| compound | space group | case | theory | remark | result |
|---|---|---|---|---|---|
| V_O near the a-SiO2/a-InGaZnO4 interface, model 2 | - | distance from interface 2 into the amorphous SiO2: 1.8 Å | TASK | one site in one model; a metastable level in HSE06; the same calculation in HSE06 missed its lab check | E_t − E_v (+2/+1), a-InGaZnO4 2.43 eV; E_t − E_v (+1/0), a-InGaZnO4 1.25 eV |
| amorphous In-Zn oxide (In:Zn = 1:1) | - | In atom (bonded to 5 O; 2.86 Å from the defect) at interstitial H (charge -1; as a hydroxyl; nearest metals In at 2.7 Å, In at 2.7 Å, In at 2.9 Å, In at 3.1 Å and Zn at 3.1 Å) | r2SCAN | not checked against measurements; a learned potential made the glass; it may ionize in a larger cell; metals trap two of the electrons, and in HSE06 such forms are almost never as stable as charge +1; includes a lasting rearrangement of the glass; without the cell's charged background, about 0.2 eV higher per unit of positive charge; with the core hole its sign may differ | ΔE_B(In 1s, initial state) with respect to the pristine-film In average -0.02 eV; ΔE_B(In 1s, initial state) with respect to the same site in the defect-free cell 0.04 eV |
| Hf2NiP | P21/m, monoclinic | r2SCAN-relaxed structure, b < a < c | r2SCAN + Boltzmann transport with a constant relaxation time | this method missed its lab check on Hall coefficients for a constant mean free path; a component's sign depends on the scattering that is assumed; so anisotropic that a polycrystal's value can lie far from the mean | directionally averaged low-field Hall coefficient R_0 at T = 295 K 3.39 ×10⁻¹⁰ m³/C |
| gas-phase reaction Cu(OEt) → Cu(OH) + C2H4 | - | - | transition-state theory on r2SCAN-D4//PBE0-D3(BJ) | not checked against measurements | common logarithm of the unimolecular rate coefficient in the high-pressure limit (s⁻¹), 200 °C -8.6; common logarithm of the unimolecular rate coefficient in the high-pressure limit (s⁻¹), 300 °C -4.8; common logarithm of the unimolecular rate coefficient in the high-pressure limit (s⁻¹), 400 °C -2.1 |
| CoAl | Pm-3m, cubic | Al randomly substituted for Co, c = 2.8/100 per lattice site, or 6% relative to Co sites only | PBEsol | - | N(E_F) 0.51 states/(eV atom) |
| amorphous indium gallium zinc oxide with an atomic ratio of In:Ga:Zn = 2:1:1 | - | O atom (neighbours Zn at 1.92 Å (which has 4 O), Zn at 1.95 Å (4 O), In at 2.15 Å (6 O), Ga at 2.19 Å (5 O); 3.09 Å from the defect) at an O vacancy holding one H (charge +1; as H on metal; the missing O was bonded to 1 Ga and 2 Zn; nearest metals Ga at 1.9 Å, Zn at 2.0 Å, Zn at 2.8 Å, Zn at 3.0 Å and Zn at 3.3 Å) | r2SCAN | such values missed their lab check; a learned potential made the glass | electric quadrupole coupling constant C_Q of the O-17 nucleus 2.02 MHz; EFG asymmetry parameter η 0.72 |
| AlN | P63mc, hexagonal | Al recoil, wurtzite structure, bonded to 4 N, 192-atom cell at 0 K, kicked along [0.78 0.11 -0.89 -1], 52° from pointing at a bonded neighbour, on a line that passes 1.0 Å from the Al atom 4.2 Å ahead, one trajectory after a recoil of 42.8 eV | PBEsol on r2SCAN geometries | not checked against measurements | highest potential energy of any trajectory frame, referenced to the ideal crystal 30.52 eV |
| bare InAs(110) | - | etch step HBr(g) → Br (on 1 In) + H (on 1 As) (HBr splitting its H-Br bond, starting over In and As), 1.57 nm² cell | RPBE//r2SCAN+rVV10 | not checked against measurements | E_ads of the reactant prior to reaction (more negative = stronger binding) 0.04 eV; energy of the product relative to the separated reactants -0.85 eV |
| reaction of AlF3 with CH3OH to form Al(CH3O)F2 and HF in the gas phase | - | - | collision-limit rate theory on ωB97M-V//ωB97X-D3(BJ) | this method missed its lab check on rates; no saddle was found, and the real rate may be far lower; the pair may be trapped as a complex | upper bound on log10(k_∞/cm³ molecule⁻¹ s⁻¹) at 100 °C -14.8; upper bound on log10(k_∞/cm³ molecule⁻¹ s⁻¹) at 200 °C -13.6; upper bound on log10(k_∞/cm³ molecule⁻¹ s⁻¹) at 300 °C -12.8; upper bound on log10(k_∞/cm³ molecule⁻¹ s⁻¹) at 400 °C -12.2 |
| *CHCHC(CHC)CHCH → *CHCHC(CHC)CHC + *H over Co(0001) | - | - | r2SCAN+rVV10//rev-vdW-DF2 | not checked against measurements; its magnetic state may differ from rev-vdW-DF2's | ΔE_rxn (species adsorbed separately) 0.11 eV |
| reaction Si2H6* → SiH3SiH2* + H* on Si-terminated CoSi2(111) precovered with 6.3 CH2CHCH2 per nm² | - | lateral cell area: 1.12 nm² | r2SCAN+rVV10//rev-vdW-DF2 | the same calculation in rev-vdW-DF2 missed its lab check on clean surfaces' barriers; the surface itself rearranges; the search may have missed a lower arrangement of the layer; the barrier may be too low, as DFT didn't follow the whole path; a lower path may have been missed | transition-state energy relative to the adsorbed reactant 2.28 eV; transition-state energy referenced to the vapour-phase reactant 1.92 eV |
| adsorbate-free Si(001)-(2×1) | - | reaction PH3(g) → PH2* + H* (dissociative adsorption; PH2 goes to the Si atom and H to the Ga atom) at the two atoms of one dimer (bare Si and bare Ga), lateral cell area of 2.36 nm² | transition-state theory on HSE06-D3(BJ)//r2SCAN+rVV10 | r2SCAN+rVV10 missed its lab check on barriers; the adsorbed state is at another site | log10 of the rate coefficient in s⁻¹ for crossing the barrier out of the adsorbed state at 400 °C 3.9; log10 of the rate coefficient in s⁻¹ for crossing the barrier out of the adsorbed state at 600 °C 5.9; log10 of the rate coefficient in s⁻¹ for crossing the barrier out of the adsorbed state at 800 °C 7.2; log10 of the rate coefficient in s⁻¹ for crossing the barrier out of the adsorbed state at 1000 °C 8.1 |
| symmetric Σ25 (710) [001] tilt grain boundary of FCC Cu | - | - | PBEsol | not checked against measurements; a lower structure may exist; may depend on the cell's size | work of separation (W_sep) 3.00 J/m2 |
| Mo(C6H6)(CO)* dissociation into Mo(C6H6)* and CO* on O-precovered Mo(110) (8.0 O/nm²) | - | lateral cell area: 1.12 nm² | RPBE//rev-vdW-DF2 | this method puts whole depositions too far uphill; the layer rearranges into a higher form than its reference, and a lower one may exist | ΔE_rxn (species adsorbed separately) 0.35 eV |
| gas-phase reaction ZrEt(NMe2)3 → ZrEt(NMe2)2 + NMe2 | - | - | CCSD(T)//PBE0-D3(BJ) | not checked against measurements | bond dissociation enthalpy at 298 K 385.5 kJ/mol |
| β-Ga2O3 | C2/m, monoclinic | S incorporated on the O sublattice (S_{O}), 4i Wyckoff site, 3 Ga neighbours, mean distance 1.91 Å | r2SCAN | - | shortest S–O separation, defect charge +6 1.53 Å; distance of the S atom from the lattice site, charge +6 1.73 Å; shortest S–O separation, defect charge +2 1.68 Å; distance of the S atom from the lattice site, charge +2 0.70 Å; shortest S–Ga separation, defect charge 0 2.18 Å; distance of the S atom from the lattice site, charge 0 0.44 Å |